DFT results

1. SrRh₂Sb (R3̄m, No. 166): DFT-r2SCAN position of the reflectivity dip 540 nm, R at the reflectance dip 35 %